{"compound": "F at the Rh(111)‖3C-SiC(111) coincidence interface, SiC being Si-terminated", "system": "interfacial solute density of one atom per 0.75 nm², 4:3 surface cells in coincidence at 30°, SiC side strained by 0.7% and 0.7%", "method": "r2SCAN", "remark": "not checked against measurements; an idealized interface, with no sites tried inside the SiC; the conductor would break within itself first", "E_seg^FS, solute from a bulk substitutional site in Rh to the Rh fracture surface (negative = binding) [eV]": -3.71}
{"compound": "P-doped Rh Σ5 (210)[001] symmetric tilt grain boundary (fcc)", "system": "one solute per 0.81 nm² of boundary area", "method": "r2SCAN", "remark": "not checked against measurements; the host has moments that may be an artifact", "surface binding energy of the solute relative to a substitutional site in bulk Rh, negative for binding, at the most stable site on either fracture surface [eV]": -2.63}
{"compound": "F at the Rh(111)/TiN(001) coincidence interface", "system": "interfacial solute density of one atom per 1.00 nm², 16:11 surface cells in coincidence at 4.3°, TiN side strained by 2.4% and -0.8%", "method": "r2SCAN", "remark": "not checked against measurements; an idealized interface, with no sites tried inside the TiN; the host has moments that may be an artifact", "ΔE_seg (free surface) for a solute moving from a bulk Rh substitutional site onto the TiN fracture surface, negative if bound [eV]": -5.44}
{"compound": "Si at the Rh(111)/TaN(0001) coincidence interface with Ta-terminated WC-type TaN", "system": "interfacial solute density of one atom per 1.00 nm², 16:13 surface cells in coincidence at 13.9°, TaN side strained by 1.5% and 1.5%", "method": "r2SCAN", "remark": "not checked against measurements; an idealized interface, with no sites tried inside the TaN; the host has moments that may be an artifact; the conductor would break within itself first", "ΔE_seg (free surface) for a solute moving from a bulk Rh substitutional site onto the TaN fracture surface, negative if bound [eV]": 0.55}
{"compound": "Mn at the coincidence interface of Rh(111) with β-Si3N4(0001)", "system": "one solute atom per 1.56 nm², matched at 25:3 surface cells, rotated by 30°, Si3N4 strained by 2% and 2%", "method": "r2SCAN", "remark": "not checked against measurements; an idealized interface, with no sites tried inside the Si3N4; the host has moments that may be an artifact; includes a transfer of charge that parted faces wouldn't have", "ΔE_seg (free surface) for a solute moving from a bulk Rh substitutional site onto the Si3N4 fracture surface, negative if bound [eV]": -0.13}
{"compound": "S dopant at the coincident-lattice interphase boundary between Rh(111) and body-centred cubic Ta(110)", "system": "A = 0.75 nm² per solute, coincidence lattice of 6:5 surface meshes, azimuthal rotation 19.5°, Ta strained by -0.4% and -2.4%", "method": "r2SCAN", "remark": "not checked against measurements; an idealized interface, with no sites tried inside the Ta; the host has moments that may be an artifact; the conductor would break within itself first", "E_seg^FS, solute from a bulk substitutional site in Rh to the Rh fracture surface (negative = binding) [eV]": -3.49}
{"compound": "Cl at the coincidence interface between Rh(111) and bilayer graphene", "system": "one solute atom per 0.81 nm², matched at 13:16 surface cells, rotated by 13.9°, graphene strained by -1.6% and -1.6%", "method": "r²SCAN+rVV10", "remark": "not checked against measurements; an idealized interface, with no sites tried inside the graphene; the host has moments that may be an artifact", "free-surface segregation energy from a substitutional site in bulk Rh (negative if bound) (solute on the graphene fracture surface) [eV]": -2.27}
{"compound": "interfacial Cl in coherently matched Rh(111)/Ru(0001)", "system": "A = 0.75 nm² per solute, coincidence lattice of 1:1 surface meshes, azimuthal rotation 0°, Ru strained by -0.6% and -0.6%", "method": "r2SCAN", "remark": "not checked against measurements; an idealized interface, with no sites tried inside the Ru; the host has moments that may be an artifact; the conductor would break within itself first", "E_seg^FS (solute on the Ru fracture surface vs. substitutional in bulk Rh, negative if bound) [eV]": -5.28}
{"compound": "Mg at the coincidence interface of Rh(111) with Al-terminated α-Al2O3(0001)", "system": "one solute atom per 0.75 nm², matched at 3:1 surface cells, rotated by 30°, Al2O3 strained by -2.2% and -2.2%", "method": "r2SCAN", "remark": "not checked against measurements; an idealized interface, with no sites tried inside the Al2O3; the cell's two interfaces act on each other across the thin layer; a lower structure may exist; a lower, rearranged form isn't counted; the host has moments that may be an artifact", "E_seg^FS, solute from a bulk substitutional site in Rh to the Rh fracture surface (negative = binding) [eV]": -0.66}
{"compound": "Cl at the coincidence-site interface formed by Rh(111) and wurtzite-type AlN(000-1) with N termination", "system": "interfacial solute density of one atom per 0.75 nm², 4:3 surface cells in coincidence at 30°, AlN side strained by -0.1% and -0.1%", "method": "r2SCAN", "remark": "not checked against measurements; an idealized interface, with no sites tried inside the AlN", "E_seg^FS, solute from a bulk substitutional site in Rh to the Rh fracture surface (negative = binding) [eV]": -4.99}
{"compound": "S at the coincidence-site interface formed by joining Rh(111) to Ti(0001)", "system": "A = 1.00 nm² per solute, coincidence lattice of 16:13 surface meshes, azimuthal rotation 13.9°, Ti strained by 1.6% and 1.6%", "method": "r2SCAN", "remark": "not checked against measurements; an idealized interface, with no sites tried inside the Ti; a lower, rearranged form isn't counted; the conductor would break within itself first", "E_seg^FS (solute on the Ti fracture surface vs. substitutional in bulk Rh, negative if bound) [eV]": -4.63}